According to DFT (r2SCAN), Cu4SiP8 (space group I41/a) has a vibrational free energy (50 K) of 49 meV/atom, a vibrational free energy (100 K) of 47 meV/atom, a vibrational free energy (200 K) of 34 meV/atom, a vibrational free energy (298 K) of 12 meV/atom, a vibrational free energy (600 K) of -95 meV/atom and a vibrational free energy (1000 K) of -293 meV/atom.
In experiments on ZnMoO4 (P-1), the static permittivity is 8.67 (ceramic, microwave frequency). According to DFT (r2SCAN), ZnMoO4 (space group P-1) has a static permittivity of 9.
According to DFT (r2SCAN), Mg2HgS3 (space group Fdd2) (at 300 K) has a frequency below which heat is carried in 100 nm grains (50%) of 92 cm-1 and a frequency below which heat is carried in 100 nm grains (90%) of 169 cm-1.
According to r²SCAN+rVV10, NaLi2AcBi2 (space group P-3m1) (at 300 K) has a frequency below which heat is carried (50%) of 37 cm-1 and a frequency below which heat is carried (90%) of 66 cm-1.